DFT results

compound, space group, method, result, measured
SrMg2Sb2, P-3m1, r2SCAN+rVV10, density 4.20 g/cm^3; signed distance to the hull of all other phases (positive above) -121 meV/atom; cohesive energy per atom 3.16 eV/atom, "density 4.2 g/cm³ (Al2CaSi2 type, X-ray density)"
Br2 Ge1, "P3̄m1, No. 164", rev-vdW-DF2, density 4.38 g/cm^3; signed distance to the hull of all other phases (positive above) -105 meV/atom, -